At the PBEsol on HSE06 geometries level, a defect pair of an Y atom occupying a Zr lattice site and a Ta atom occupying a Zr lattice site (YZr–TaZr) in monoclinic zirconia (charge -1, spin 1/2, about C1 symmetry, nucleus: Zr with 7 O at 2.07 to 2.26 Å, 3.46 Å from the atom with the most spin) (remark: hardly checked against measurements for such a metal; the isotropic part is numerically unsure by about 3 MHz; the isotropic part lacks core polarization) shows an isotropic component of the ⁹¹Zr hyperfine tensor of -7.04 MHz.